First-principles data

With r2SCAN + Boltzmann transport with a constant relaxation time, we obtain for Pb$_{3}$Ca$_{5}$ in P6$_{3}$/mcm (at the r2SCAN equilibrium geometry) (remark: this method missed its lab check on Hall coefficients for a constant mean free path; so anisotropic that a polycrystal's value can lie far from the mean) a normal Hall coefficient at 295 K (low field along a, negative for n-type conduction) of -5.06 ×10⁻¹⁰ m³/C, an ordinary part of the weak-field Hall coefficient at 295 K for H//c (R$_{H}$ < 0 if electron-like) of -25.2 ×10⁻¹⁰ m³/C and an ordinary Hall coefficient R$_{0}$ in the weak-field limit at 295 K, averaged over directions (negative for electron-like carriers) of -11.8 ×10⁻¹⁰ m³/C. Calculations on an O atom (bonded to 1 In and 3 Zn; 3.02 Å from the defect) at interstitial H (charge -1; as H on metal; nearest metals Zn at 1.7 Å, In at 1.9 Å, Zn at 2.5 Å, In at 2.9 Å and Zn at 3.2 Å) in amorphous In-Ga-Zn-O (In:Ga:Zn = 1:1:4) with r²SCAN (remark: such values missed their lab check; a learned potential made the glass; usually not the lowest form at this charge) yield an oxygen-17 quadrupolar coupling C_Q of -2.00 MHz and an electric-field-gradient (EFG) asymmetry η of 0.53. Calculations on the reaction O-[C3H9Si]* + Ru(EtCp)2 → O-Ru(EtCp)* + [C3H9Si]EtCp (Ru(EtCp)2 = bis(ethylcyclopentadienyl)ruthenium) at a full inhibitor layer of (dimethylamino)trimethylsilane (bound by SiMe3(NMe2) + H* → SiC3H9* + C2H7N; 3.4 per nm²), less one molecule per cell, on Si(100)(2×1) saturated with one OH/H pair per dimer (all OH on one side of the row) (at a gas pressure of 10 Pa, in a 1.18 nm² simulation cell) with transition-state theory on optB88-vdW//r2SCAN+rVV10 (remark: not checked against measurements; from a constrained structure, not a true saddle; the final products' energy is unknown; with estimated vibrations) yield a log10 of the net rate per site in s⁻¹ at 150 °C, ignoring competing reactions of -48.3, a log10 of the net rate per site in s⁻¹ at 250 °C, ignoring competing reactions of -39.6 and a log10 of the net rate per site in s⁻¹ at 350 °C, ignoring competing reactions of -33.8. With rev-vdW-DF2//r2SCAN+rVV10, we obtain for the reaction Hf(OiPr)4 → C12H27HfO4* + H* (by C-H scission; Hf(OiPr)4 = tetraisopropoxohafnium) at a full inhibitor layer of aniline (bound by aniline → C6H6N* + ½ H2; 5.4 per nm²) on bare (111) face of copper (simulation cell cross-section 1.48 nm²) (remark: not checked against measurements; a surface atom is drawn up, over an unknown barrier; the inhibitors move aside, over an unknown barrier) a reaction energy to the adsorbed products, relative to the separated reactants of 1.47 eV. Calculations on t-phase HfO$_{2}$ (space group P42/nmc) with 12.5 cation% Gd and 12.5 cation% Nb (no applied stress, one SQS realization with cell contents Hf$_{24}$Gd$_{4}$Nb$_{4}$O$_{64}$) with r2SCAN+rVV10 yield a unit-cell volume per cation site of 33.76 Å^3. With r²SCAN, we obtain for one H atom captured by the Ni monovacancy in AlNi in Pm-3m (H in 1-fold Ni coordination) (remark: not checked against measurements) an E$_{b}$ of interstitial H to the vacancy (no ZPE, E$_{b}$ > 0 for attraction) of 0.38 eV and an E$_{b}$ of interstitial H to the vacancy (with ZPE, E$_{b}$ > 0 for attraction) of 0.38 eV. With a collision-limit estimate on PBE0-D3(BJ) with Lindemann falloff, we obtain for the gas-phase reaction SiCl(CH3)3 → SiCl(CH3)2 + CH3 (remark: not checked against measurements) a log10(k$_{max}$ / s⁻¹) at 300 °C in 100 Pa N$_{2}$, with k$_{max}$ an upper bound on the rate constant of -15.1. Calculations on Ge-Ge bond cleavage by F⁻ in the germanium cluster model GeH$_{2}$(GeH$_{3}$)-GeH$_{3}$ in water (adduct-free direct pathway, 1 M etchant, 3 added explicit waters) with PBE0-D3(BJ)/SMD//B3LYP-D4 (remark: this method missed its lab check; no saddle was found, so a constrained structure stands in for it) yield a G(TS1) − G(separated reactants) for Ge-F formation and Ge-Ge cleavage at 25 °C of 148.4 kJ mol⁻¹.